Simulation summary

Crystal & Symmetry & Case & Method & Remark & Result & experiment \\
\hline
orthorhombic tridymite (SiO2) & C2221 & +1% biaxial strain parallel to (001) & non-SCC DFTB (tight binding) & - & energy relative to the unstrained cell 0.650 meV/atom; mean in-plane stress, positive in tension 0.748 GPa & - \\
AlB2-type HoB2 & - & -1% biaxial strain parallel to (0001) & DFT (PBE) & doubtful & density of states within about 0.2 eV of the Fermi level 0.751 states/eV per atom; spin polarisation near the Fermi level -48.21 % & - \\
SrSnP & P4/nmm & - & DFT (PBEsol) & - & formation energy -0.77 eV per atom & - \\
PbSrO3 & I4/mcm & - & SevenNet-0 (machine-learned potential) & - & energy relative to the Cmcm structure 29.60 meV/atom & - \\
AuGaAl & F-43m & - & DFT (PBEsol) & - & density 8.889 g/cm³; mean distance to the nearest neighbour 2.612 Å; lattice constant a 6.032 Å; mean distance from the Au site to its 8 nearest neighbours 2.612 Å & - \\
GeBiSbTe4 & R3m & -1.6% biaxial strain parallel to (0001) & rVV10 & - & strain normal to the (0001) plane 1.667 % & - \\
AgCaO2 & Cmme & uniaxial [001] strain of -2.4% & DFT (PBEsol) & - & longest distance from Ag to its first shell of neighbours 2.269 Å; mean transverse strain 0.635 % & - \\
NbLi3S4 & P-43m & +2.25% (001) biaxial strain, out-of-plane dimension fixed & HSE06@PBE & - & calculated band gap 4.07 eV & - \\
Si6CGe5 & P3m1 & at 6 GPa & DFT (PBE) & - & calculated band gap 0.00 eV & - \\
In3P2As & P63mc & - & GFN1-xTB (tight binding) & - & volume 27.1 Å³ per atom & - \\
ZrGe2SiO8 & C2 & - & HSE06@PBE & - & calculated smallest direct gap 6.171 eV & - \\
cubic Cs3Sb & - & uniaxial strain ∥ [110]: -3%, transverse dimensions constant & DFT (PBE) & doubtful & hole mass (harmonic mean over directions) 0.726 m_e & - \\
TiN & - & - & optB88-vdW & - & elastic constant C44 163.8 GPa; Poisson's ratio (Hill average) 0.227; longitudinal speed of sound in a polycrystal 9.939 km/s; transverse speed of sound in a polycrystal 5.906 km/s; elastic Debye temperature 916.0 K & C44 163 GPa (cubic), Poisson's ratio 0.19 (polycrystal, 298 K), longitudinal speed of sound 9.4 km/s (Brillouin scattering), transverse speed of sound 5.72 km/s (Brillouin scattering), Debye temperature 650 K \\
MoTi4CN4 & Imm2 & uniaxial [010] strain of +2.25% & DFT (r2SCAN) & - & density of states within about 0.2 eV of the Fermi level 0.471 states/eV per atom & - \\
CoMg2F6 & P-31c & - & PBE+U & - & volume 11.3 Å³ per atom & - \\
In5AlP6 & P-4m2 & -2.4% uniaxial strain along [001] & DFT (PBE) & - & mean electron effective mass 0.07 electron masses & - \\
TaMoCuAl5 & P4/mmm & - & SevenNet-0 (machine-learned potential) & - & formation energy -0.23 eV per atom & - \\
Ni2LaB2C & I4/mmm & - & DFT (PBE) & - & formation energy -0.44 eV per atom & - \\
TaNb5P6 & P-6 & - & DFT (PBE) & doubtful: it includes the strain energy of another functional's geometry & formation energy -0.51 eV per atom & - \\
cubic GeTe & Fm-3m & - & PBEsol+SOC & doubtful: the gap is so narrow that the bands may be crossed or inverted & calculated smallest direct gap 0.065 eV & - \\
HgCd4Te5 & Cm & - & vdW-DF-C09 & - & mean electron effective mass 0.04 electron masses & - \\
Mo3ZrTe8 & Pm & at 2 GPa & rVV10 & - & longest distance from Mo to its first shell of neighbours 3.072 Å; change in volume -4.120 % & - \\
MoTe4Br & - & two-dimensional (2D) nanosheet & HSE06@PBE & - & electron affinity 3.85 eV & - \\
V3Al3N8 & R-3m & -3% biaxial strain parallel to (0001) & DFT (PBE) & - & lattice constant a 5.641 Å; lattice constant c 14.45 Å; density 4.327 g/cm³; mean distance to the nearest neighbour 1.860 Å; shortest distance from N to its first shell of neighbours 1.817 Å; longest distance from N to its first shell of neighbours 2.012 Å & - \\
Li2PtO2 & Immm & on the lattice of Li2NiO2 & DFT (PBEsol) & - & bulk modulus 158 GPa & - \\
GaAlAg2Te4 & I-4 & - & DFT (LDA) & - & volume 29.4 Å³ per atom & - \\
W2MoS9 & Cmmm & at 2 GPa & DFT (r2SCAN) & - & density of states within about 0.4 eV of the Fermi level 0.547 states/eV per atom & - \\
GeSi3O8 & C2/m & -0.75% biaxial strain parallel to (100) & rigid-ion Morse (force field) & - & volume 8.5 Å³ per atom & - \\
CoFe3B2 & Fmm2 & +1.6% (010) biaxial strain, out-of-plane dimension fixed & DFT (LDA) & - & mean distance to the nearest neighbour 2.108 Å; shortest distance from B to its first shell of neighbours 2.077 Å; longest distance from B to its first shell of neighbours 2.143 Å & - \\
Tl4AsF & R-3m & - & SevenNet-0 (machine-learned potential) & - & volume 28.8 Å³ per atom & - \\
SnHfS4 & P3m1 & +2% biaxial strain parallel to (0001) & PET-OMat-S+D3(BJ) (machine-learned potential) & - & volume 22.9 Å³ per atom & - \\
Pt2Pd2Fe3Mn & P4mm & - & DFT (r2SCAN) & - & density of states within about 0.2 eV of the Fermi level 0.595 states/eV per atom; spin polarisation near the Fermi level -54.96 %; largest spin moment on one atom 4.006 μB & - \\